With SevenNet-0 (machine-learned potential), we obtain for the (100) surface plane of orthorhombic CoNi2Si6 [No. 71] (d_slab = 7.5 Å) a specific surface energy of 1.0 J m-2.

In the lab, Pd (fcc, Fm-3m) shows a mean surface energy of 2.1 J/m². With GGA-PBE, we obtain for the (10-10) surface plane of dhcp Pd [No. 194] (d_slab = 9.5 Å) (remark: doubtful: it includes the strain energy of another functional's geometry) a specific surface energy of 1.4 J m-2.

With PET-OMat-S (machine-learned potential), we obtain for the (100) surface plane of tetragonal LaIrSi3 [No. 107] (d_slab = 8.6 Å) a specific surface energy of 1.2 J m-2.

With vdW-DF-C09, we obtain for the (0001) surface plane of hexagonal Mn3Sn [No. 194] (d_slab = 6.4 Å) (remark: doubtful: it includes the strain energy of another functional's geometry) a specific surface energy of 2.2 J m-2.

Calculations on the (010) surface plane of monoclinic CuAl3 [No. 12] (d_slab = 8.3 Å) with EAM (force field) yield a specific surface energy of 1.2 J m-2.

Calculations on the (11-20) surface plane of hexagonal TiNbAlC [No. 187] (d_slab = 7.6 Å) with PET-OMAD-S (machine-learned potential) yield a specific surface energy of 2.7 J m-2.

With GGA-PBEsol, we obtain for the (010) surface of Ta2AsP [Imm2] (8.6 Å film) (remark: doubtful: it includes the strain energy of another functional's geometry) a specific surface energy of 2.9 J m-2.

With PET-OMat-S (machine-learned potential), we obtain for the (010) surface plane of orthorhombic NiGe (d_slab = 5.2 Å) a specific surface energy of 1.3 J m-2.

With GGA-PBEsol, we obtain for the (001) surface plane of orthorhombic Pb3Se2Te [No. 71] (d_slab = 19.8 Å) a specific surface energy of 0.4 J m-2.

With r2SCAN+SOC, we obtain for the (110) surface plane of zinc-blende GaN (d_slab = 11.1 Å) (remark: doubtful: it includes the strain energy of another functional's geometry) a specific surface energy of 2.0 J m-2.

With GGA-PBE, we obtain for the (11-20) surface of VWCN [R3m] (4.6 Å film) a specific surface energy of 2.4 J m-2.

With GGA-PBE, we obtain for the (111) surface plane of cubic AgCo3 [No. 221] (d_slab = 6.4 Å) a specific surface energy of 1.4 J m-2.